Crystal & Space group & Functional & Result \\
\hline
ScGaO3 & C2/m & PBEsol & lowest ω_opt(Γ) (< 0 if imaginary) -208.6 cm⁻¹; mean high-frequency relative permittivity 4.485; n∞ (orientational average) 2.118 \\
In2SbSe & P4/mmm & WC & calculated energy gap 0.00 eV \\
In3Ga2P4Sb & R3m & optB88-vdW & V/N 25.9 Å^3/atom \\
sodium lanthanum titanate (NaLaTi2O6) & R3 & SevenNet-l3i5 (machine-learned potential) & Voigt–Reuss–Hill shear modulus 42.46 GPa; E_VRH 114.3 GPa; elastic tensor component C11 248.3 GPa; elastic tensor component C12 110.8 GPa; elastic tensor component C13 60.55 GPa; elastic tensor component C33 180.8 GPa \\